Task: estimate the LDA result for a sheet of HfZrS4 (space group C2/m) (1 layer).
Answer: energy of formation -1.8 eV/atom

Q: What does PBEsol+SOC give for the (11-20) surface of ScNb (space group P-6m2) (4.6 Å film)?
A: The work function is 3.3 eV.

Task: estimate the PBEsol result for a nanosheet of ZrTi3Te4P2.
Answer: mean distance to the nearest neighbour 2.595 Å, height between the outermost atoms 6.419 Å, lattice constant a 3.631 Å, lattice constant b 6.295 Å, mean distance from Ti to its 6 nearest neighbours 2.620 Å and mean distance from Zr to its 6 nearest neighbours 2.708 Å

Q: What does PBEsol give for the (10-10) surface of stage-1 LiC6 (14.9 Å film)?
A: The surface energy is 4.1 J/m2.

Q: What does r2SCAN give for the (010) surface of monoclinic Ga3AlN4 (space group Cm) (4.8 Å film)?
A: The electron affinity is 4.0 eV.

Q: What does r2SCAN give for the (311) surface of Sn (space group Fm-3m) (8.6 Å film) (remark: doubtful: the cells may differ in a second way, such as a distortion that only some of them made, so their differences needn't come from the stated change)?
A: The surface energy is 0.3 J/m2.
As measured, Sn (I41/amd) has a mean surface energy of 0.68 J/m² (polycrystal).

Task: estimate the SCAN result for Cl substituting for S in tetragonal ZrSiS (space group P4/nmm) (1 in 8).
Answer: calculated gap between filled and empty levels 0.000 eV

Q: What does r2SCAN give for the (110) surface of galena (PbS) (space group Fm-3m) (12.5 Å film)?
A: The ionization energy is 4.6 eV.
Experiment gives PbS (Fm-3m) an ionisation energy of 5 eV (photoemission threshold).

Task: estimate the PBE result for a neutral P vacancy in hexagonal NiMoP2 (space group P6_3/mmc) (32-atom cell).
Answer: mean outward shift of the defect site's first shell of neighbours 0.039 Å and largest shift of a host atom 0.108 Å

Task: estimate the PET-OMat-S (machine-learned potential) result for hexagonal NiCu (space group P-6m2).
Answer: volume 11 Å³/atom

Task: estimate the PBE result for Ag substituting for Ni in tetragonal CoNiSn4 (space group P4/mmm) (1 in 4).
Answer: density of states within about 0.4 eV of the Fermi level 0.536 states/eV per atom

Task: estimate the r2SCAN result for monoclinic TaWSi4 (space group C2/m).
Answer: density of states within about 0.4 eV of the Fermi level 0.225 states/eV per atom